Formula, Space group, Case, Functional, Remark, Result
Cd2Zn2Se3Te, P3m1, -, PET-MAD-S 1.6 (machine-learned potential), without LO-TO splitting, top zone-centre optical mode 220 cm⁻¹
TaVIr2, I4mm, -, v2-sregTM, -, N(E) within ~0.4 eV of EF 0.932 states/eV per atom
USn, R-3m, -, DFT-PBEsol, -, unit cell dimension a 3.082 Å; c-axis lattice parameter 16.54 Å; ρ 13.06 g/cc; mean nearest-neighbour distance 3.082 Å; smallest first-neighbour distance of tin 3.082 Å; maximum first-shell Sn–neighbour separation r_max 3.281 Å
Cd2SnGeP4, Aem2, -, DFT-PBEsol, -, ρ 4.731 g/cc; mean nearest-neighbour distance 2.394 Å; unit cell dimension a 8.195 Å; lattice parameter b 8.193 Å; c-axis lattice parameter 11.29 Å
YScGaN3, Imm2, at 10 GPa, LAK, -, harmonic average of the effective mass of holes over crystal directions 0.516 m0
Nb2Ru7, C2/m, -, PET-OMat-S (machine-learned potential), without LO-TO splitting, top zone-centre optical mode 335 cm⁻¹
LiCa2AgCl6, R3, -, hybrid DFT (HSE06), -, unit cell dimension a 6.821 Å; c-axis lattice parameter 18.62 Å; ρ 2.707 g/cc; mean nearest-neighbour distance 2.619 Å; smallest first-neighbour distance of silver 2.654 Å; maximum first-shell Ag–neighbour separation r_max 3.009 Å
NbS, P-6m2, "+1.5% uniaxial strain along [1-100], other dimensions held", SCAN+rVV10, -, N(E) within ~0.2 eV of EF 0.604 states/eV per atom; average Fermi velocity 5.833 10⁵ m/s; energy difference ΔE with respect to the unstrained lattice 3.051 meV per atom; uniaxial stress (tension positive) 4.457 GPa